RhH(CO)4(g) + 2 H2O2(g) → Rh(s) + 4 CO2(g) + (5/2) H2(g) by RPBE//rev-vdW-DF2 (remark: this method missed its lab check, putting depositions too far uphill) => electronic reaction energy -7.58 eV, reaction free energy with each gas at 1 bar (200 °C) -9.52 eV, reaction free energy with each gas at 1 bar (300 °C) -9.85 eV, reaction free energy with each gas at 1 bar (400 °C) -10.18 eV
reaction Ru(cymene)(tmm)(g) + 2 CH3OH(g) → Ru(s) + 7 C2H4(g) + 2 CO(g), cymene: p-cymene, tmm: trimethylenemethane by optB88-vdW//rev-vdW-DF2 (remark: this method missed its lab check, putting depositions too far uphill) => electronic reaction energy 4.86 eV, reaction free energy with each gas at 1 bar (200 °C) -0.44 eV, reaction free energy with each gas at 1 bar (300 °C) -1.41 eV, reaction free energy with each gas at 1 bar (400 °C) -2.38 eV
the reaction MoCl4(g) + 4/3 (CH3)3CNH2(g) → Mo(s) + 4/3 CH3C(CH2)CH3(g) + 2/3 N2(g) + 4 HCl(g) by rev-vdW-DF2 (remark: this method missed its lab check, putting depositions too far uphill) => electronic reaction energy 2.52 eV, reaction free energy with each gas at 1 bar (200 °C) -0.36 eV, reaction free energy with each gas at 1 bar (300 °C) -0.85 eV, reaction free energy with each gas at 1 bar (400 °C) -1.35 eV
reaction Ir(EtCp)(cod)(g) + 15 NH3(g) → Ir(s) + 15 HCN(g) + 51/2 H2(g), cod: 1,5-cyclooctadiene by optB88-vdW//rev-vdW-DF2 (remark: this method missed its lab check, putting depositions too far uphill) => electronic reaction energy 31.08 eV, reaction free energy with each gas at 1 bar (200 °C) 9.21 eV, reaction free energy with each gas at 1 bar (300 °C) 5.89 eV, reaction free energy with each gas at 1 bar (400 °C) 2.49 eV